Computed values

r²SCAN predicts that the O-site F dopant in amorphous InGaZnO (In/Ga/Zn = 5/1/6) (total charge +1, fluoride configuration, first shell of F: Zn/In/In at 2.04/2.22/2.28 Å) (remark: a learned potential made the glass) has a highest harmonic wavenumber of the defect's atoms, with the host held of 337 cm-1 and a Bader charge of that F of -0.79 e. r²SCAN predicts that O_i in amorphous InGaZnO4 generated with a cooling rate of 270 K/ps (charge -2, as an oxide ion, with O bonded to Zn at 1.92 Å, Zn at 1.96 Å, Zn at 2.04 Å, In at 2.19 Å) (remark: a learned potential made the glass) has a highest harmonic wavenumber of the defect's atoms, with the host held of 539 cm-1 and a Bader charge of that O of -1.29 e. r²SCAN gives oxygen interstitial defect in amorphous In-Ga-Zn oxide of metal composition In:Ga:Zn = 1:3:6 (charge -2, as an oxide ion, with O bonded to Ga at 1.84 Å, Zn at 1.89 Å, Zn at 2.08 Å) (remark: a learned potential made the glass) a highest harmonic wavenumber of the defect's atoms, with the host held of 609 cm-1 and a Bader charge of that O of -1.29 e. r²SCAN gives the O-site Cl dopant in amorphous InGaZnO (In/Ga/Zn = 4/2/3) (charge +1, as a chloride ion, with Cl bonded to Ga at 2.29 Å, Zn at 2.48 Å, Zn at 2.64 Å, In at 2.73 Å) (remark: a learned potential made the glass) a highest harmonic wavenumber of the defect's atoms, with the host held of 271 cm-1 and a Bader charge of that Cl of -0.63 e.